DFT results

Ag-Cu compound Ag$_6$Cu (#148); r2SCAN+SOC; volume: 16.5 Å³/atom